Computed values

r2SCAN shifted to the HSE06 gap predicts that beta-TaON has a direct-transition absorption onset at α = 1 × 10⁴ cm⁻¹ of 3.47 eV, a calculated absorption onset energy minus bandgap of 0.32 eV, a direct-transition absorption onset at α = 10 × 10⁴ cm⁻¹ of 3.83 eV, an α_dir(589 nm) of 0.00 per μm and a theoretical maximum power conversion efficiency of a 0.5 μm thick solar cell from direct absorption of 1.3 %.
r2SCAN+rVV10 shifted to the HSE06 gap predicts that C₁₃H₁₈N₂O₄ (#9) has a direct-transition absorption onset at α = 1 × 10⁴ cm⁻¹ of 4.11 eV, a calculated absorption onset energy minus bandgap of 0.02 eV, a direct-transition absorption onset at α = 10 × 10⁴ cm⁻¹ of 4.12 eV, an α_dir(589 nm) of 0.00 per μm and a theoretical maximum power conversion efficiency of a 0.5 μm thick solar cell from direct absorption of 0.0 %.
r2SCAN shifted to the HSE06 gap predicts that Na₂HF₄ (#10) has a direct-transition absorption onset at α = 1 × 10⁴ cm⁻¹ of 4.23 eV, a calculated absorption onset energy minus bandgap of 0.04 eV, a direct-transition absorption onset at α = 10 × 10⁴ cm⁻¹ of 4.93 eV, an α_dir(589 nm) of 0.00 per μm and a theoretical maximum power conversion efficiency of a 0.5 μm thick solar cell from direct absorption of 0.0 %.
r2SCAN shifted to the HSE06 gap predicts that SnP₄O₁₂ (#15) has a direct-transition absorption onset at α = 1 × 10⁴ cm⁻¹ of 5.87 eV, a calculated absorption onset energy minus bandgap of 0.87 eV, a direct-transition absorption onset at α = 10 × 10⁴ cm⁻¹ of 7.34 eV, an α_dir(589 nm) of 0.00 per μm and a theoretical maximum power conversion efficiency of a 0.5 μm thick solar cell from direct absorption of 0.0 %.
r2SCAN+rVV10 shifted to the HSE06 gap gives PdB₂S₄O₁₆ (#2) a direct-transition absorption onset at α = 1 × 10⁴ cm⁻¹ of 5.30 eV, a calculated absorption onset energy minus bandgap of 1.63 eV, a direct-transition absorption onset at α = 10 × 10⁴ cm⁻¹ of 5.59 eV, an α_dir(589 nm) of 0.00 per μm and a theoretical maximum power conversion efficiency of a 0.5 μm thick solar cell from direct absorption of 0.1 %.
r2SCAN shifted to the HSE06 gap predicts that CePbF₆ (#13) has a direct-transition absorption onset at α = 1 × 10⁴ cm⁻¹ of 3.38 eV, a calculated absorption onset energy minus bandgap of 0.15 eV, a direct-transition absorption onset at α = 10 × 10⁴ cm⁻¹ of 3.54 eV, an α_dir(589 nm) of 0.00 per μm and a theoretical maximum power conversion efficiency of a 0.5 μm thick solar cell from direct absorption of 1.8 %.
r2SCAN shifted to the HSE06 gap predicts that CaRb₂P₄O₁₂ (#82) has a direct-transition absorption onset at α = 1 × 10⁴ cm⁻¹ of 8.37 eV, a calculated absorption onset energy minus bandgap of 0.75 eV, a direct-transition absorption onset at α = 10 × 10⁴ cm⁻¹ of 9.20 eV, an α_dir(589 nm) of 0.00 per μm and a theoretical maximum power conversion efficiency of a 0.5 μm thick solar cell from direct absorption of 0.0 %.
r2SCAN shifted to the HSE06 gap predicts that RbNpP₂O₈ (#12) has a direct-transition absorption onset at α = 1 × 10⁴ cm⁻¹ of 3.23 eV, a calculated absorption onset energy minus bandgap of 0.21 eV, a direct-transition absorption onset at α = 10 × 10⁴ cm⁻¹ of 4.12 eV, an α_dir(589 nm) of 0.00 per μm and a theoretical maximum power conversion efficiency of a 0.5 μm thick solar cell from direct absorption of 2.5 %.
r2SCAN+rVV10 shifted to the HSE06 gap predicts that Ca4Mg[B4O6(OH)6](CO3)2 (C2/m) has a direct-transition absorption onset at α = 1 × 10⁴ cm⁻¹ of 7.16 eV, a calculated absorption onset energy minus bandgap of 0.42 eV, a direct-transition absorption onset at α = 10 × 10⁴ cm⁻¹ of 7.97 eV, an α_dir(589 nm) of 0.00 per μm and a theoretical maximum power conversion efficiency of a 0.5 μm thick solar cell from direct absorption of 0.0 %.
r2SCAN+rVV10 shifted to the HSE06 gap predicts that TlRb₄Br₅ (#87) has a direct-transition absorption onset at α = 1 × 10⁴ cm⁻¹ of 4.65 eV, a calculated absorption onset energy minus bandgap of 0.01 eV, a direct-transition absorption onset at α = 10 × 10⁴ cm⁻¹ of 4.65 eV, an α_dir(589 nm) of 0.00 per μm and a theoretical maximum power conversion efficiency of a 0.5 μm thick solar cell from direct absorption of 0.0 %.
r2SCAN+U shifted to the HSE06 gap predicts that Cd2Mn3O8 (C2/m) has a direct-transition absorption onset at α = 1 × 10⁴ cm⁻¹ of 3.22 eV, a calculated absorption onset energy minus bandgap of 0.21 eV, a direct-transition absorption onset at α = 10 × 10⁴ cm⁻¹ of 3.63 eV, an α_dir(589 nm) of 0.00 per μm and a theoretical maximum power conversion efficiency of a 0.5 μm thick solar cell from direct absorption of 2.7 %.
r2SCAN+rVV10 shifted to the HSE06 gap gives C12H6O3 (C2/c) a direct-transition absorption onset at α = 1 × 10⁴ cm⁻¹ of 4.11 eV, a calculated absorption onset energy minus bandgap of 0.18 eV, a direct-transition absorption onset at α = 10 × 10⁴ cm⁻¹ of 4.49 eV, an α_dir(589 nm) of 0.00 per μm and a theoretical maximum power conversion efficiency of a 0.5 μm thick solar cell from direct absorption of 0.0 %.
r2SCAN shifted to the HSE06 gap gives SrCuS₂O₈ (#2) a direct-transition absorption onset at α = 1 × 10⁴ cm⁻¹ of 4.16 eV, a calculated absorption onset energy minus bandgap of 0.05 eV, a direct-transition absorption onset at α = 10 × 10⁴ cm⁻¹ of 5.25 eV, an α_dir(589 nm) of 0.00 per μm and a theoretical maximum power conversion efficiency of a 0.5 μm thick solar cell from direct absorption of 0.0 %.
r2SCAN+rVV10 shifted to the HSE06 gap gives YLiCsBr₅ (#15) a direct-transition absorption onset at α = 1 × 10⁴ cm⁻¹ of 5.41 eV, a calculated absorption onset energy minus bandgap of 0.19 eV, a direct-transition absorption onset at α = 10 × 10⁴ cm⁻¹ of 5.61 eV, an α_dir(589 nm) of 0.00 per μm and a theoretical maximum power conversion efficiency of a 0.5 μm thick solar cell from direct absorption of 0.0 %.
r2SCAN+rVV10 shifted to the HSE06 gap gives C8H5CrNO3 (P21/c) a direct-transition absorption onset at α = 1 × 10⁴ cm⁻¹ of 3.89 eV, a calculated absorption onset energy minus bandgap of 0.00 eV, a direct-transition absorption onset at α = 10 × 10⁴ cm⁻¹ of 3.96 eV, an α_dir(589 nm) of 0.00 per μm and a theoretical maximum power conversion efficiency of a 0.5 μm thick solar cell from direct absorption of 0.1 %.
r2SCAN shifted to the HSE06 gap predicts that CaSe₂O₅ (#61) has a direct-transition absorption onset at α = 1 × 10⁴ cm⁻¹ of 5.20 eV, a calculated absorption onset energy minus bandgap of 0.30 eV, a direct-transition absorption onset at α = 10 × 10⁴ cm⁻¹ of 5.56 eV, an α_dir(589 nm) of 0.00 per μm and a theoretical maximum power conversion efficiency of a 0.5 μm thick solar cell from direct absorption of 0.0 %.
r2SCAN+rVV10 shifted to the HSE06 gap predicts that CsLiTlCl3 (P21/m) has a direct-transition absorption onset at α = 1 × 10⁴ cm⁻¹ of 5.04 eV, a calculated absorption onset energy minus bandgap of 0.33 eV, a direct-transition absorption onset at α = 10 × 10⁴ cm⁻¹ of 5.22 eV, an α_dir(589 nm) of 0.00 per μm and a theoretical maximum power conversion efficiency of a 0.5 μm thick solar cell from direct absorption of 0.0 %.
r2SCAN shifted to the HSE06 gap predicts that VLaO₄ (#125) has a direct-transition absorption onset at α = 1 × 10⁴ cm⁻¹ of 4.37 eV, a calculated absorption onset energy minus bandgap of 0.32 eV, a direct-transition absorption onset at α = 10 × 10⁴ cm⁻¹ of 4.78 eV, an α_dir(589 nm) of 0.00 per μm and a theoretical maximum power conversion efficiency of a 0.5 μm thick solar cell from direct absorption of 0.0 %.
r2SCAN shifted to the HSE06 gap predicts that Nb₂CaK₂O₇ (#139) has a direct-transition absorption onset at α = 1 × 10⁴ cm⁻¹ of 4.19 eV, a calculated absorption onset energy minus bandgap of 1.30 eV, a direct-transition absorption onset at α = 10 × 10⁴ cm⁻¹ of 4.87 eV, an α_dir(589 nm) of 0.00 per μm and a theoretical maximum power conversion efficiency of a 0.5 μm thick solar cell from direct absorption of 0.0 %.
r2SCAN shifted to the HSE06 gap predicts that PbZrB₂O₆ (#167) has a direct-transition absorption onset at α = 1 × 10⁴ cm⁻¹ of 5.60 eV, a calculated absorption onset energy minus bandgap of 0.12 eV, a direct-transition absorption onset at α = 10 × 10⁴ cm⁻¹ of 5.73 eV, an α_dir(589 nm) of 0.00 per μm and a theoretical maximum power conversion efficiency of a 0.5 μm thick solar cell from direct absorption of 0.0 %.
r2SCAN shifted to the HSE06 gap gives W₃CrO₁₂ (#1) a direct-transition absorption onset at α = 1 × 10⁴ cm⁻¹ of 3.11 eV, a calculated absorption onset energy minus bandgap of 0.12 eV, a direct-transition absorption onset at α = 10 × 10⁴ cm⁻¹ of 3.40 eV, an α_dir(589 nm) of 0.00 per μm and a theoretical maximum power conversion efficiency of a 0.5 μm thick solar cell from direct absorption of 3.5 %.
r2SCAN+U shifted to the HSE06 gap gives CoMg₁₄CaO₁₆ (#47) a direct-transition absorption onset at α = 1 × 10⁴ cm⁻¹ of 5.87 eV, a calculated absorption onset energy minus bandgap of 1.23 eV, a direct-transition absorption onset at α = 10 × 10⁴ cm⁻¹ of 5.97 eV, an α_dir(589 nm) of 0.00 per μm and a theoretical maximum power conversion efficiency of a 0.5 μm thick solar cell from direct absorption of 0.0 %.
r2SCAN shifted to the HSE06 gap predicts that Ti₂Nd₂O₇ (#4) (remark: 4f levels left out) has a direct-transition absorption onset at α = 1 × 10⁴ cm⁻¹ of 4.66 eV, a calculated absorption onset energy minus bandgap of 0.11 eV, a direct-transition absorption onset at α = 10 × 10⁴ cm⁻¹ of 5.08 eV, an α_dir(589 nm) of 0.00 per μm and a theoretical maximum power conversion efficiency of a 0.5 μm thick solar cell from direct absorption of 0.0 %.
r2SCAN+rVV10 shifted to the HSE06 gap predicts that PaRbH₂Cl₈ (#2) has a direct-transition absorption onset at α = 1 × 10⁴ cm⁻¹ of 4.56 eV, a calculated absorption onset energy minus bandgap of 0.28 eV, a direct-transition absorption onset at α = 10 × 10⁴ cm⁻¹ of 4.65 eV, an α_dir(589 nm) of 0.00 per μm and a theoretical maximum power conversion efficiency of a 0.5 μm thick solar cell from direct absorption of 0.0 %.